Calculated properties

Cu2GaAlO4 (No. 164) was studied in r²SCAN, where its bulk elastic modulus equals 181 GPa.